Computed values

antipolar Pbca phase of ZrO2 with 3.12% cation-site Sc and 1.56% anion-site H substitution, zero stress, one Zr31ScO63H special quasirandom structure (SQS)
functional: DFT (PBEsol)
remark: not checked against measurements
energy difference from the polar Pca2_1 phase, E − E(Pca2_1): -10.0 meV per formula unit

ZrO2:Ge,Sn (3.12 and 3.12 cat%, respectively) in the monoclinic P21/c phase, zero stress, one Zr30GeSnO64 special quasirandom structure (SQS)
functional: DFT (PBEsol)
remark: not checked against measurements
energy difference from the polar Pca2_1 phase, E − E(Pca2_1): -46.3 meV per formula unit

strontium and tantalum co-doped tetragonal-phase HfO2 (P42/nmc), at 6.25% and 12.5% of cation sites, respectively, zero stress, one Hf26Ta4Sr2O64 special quasirandom structure (SQS)
functional: r²SCAN+rVV10
remark: this method missed its lab check; the tetragonal cell is distorted, and is tetragonal only on average
energy difference from the polar Pca2_1 phase, E − E(Pca2_1): 13.6 meV per formula unit

nonpolar orthorhombic Pbcn HfO2 co-doped with 12.5% Gd on the cation sublattice and 6.25% F on the anion sublattice, zero stress, one Hf28Gd4O60F4 special quasirandom structure (SQS)
functional: r2SCAN meta-GGA
remark: not checked against measurements
energy difference from the polar Pca2_1 phase, E − E(Pca2_1): 29.3 meV per formula unit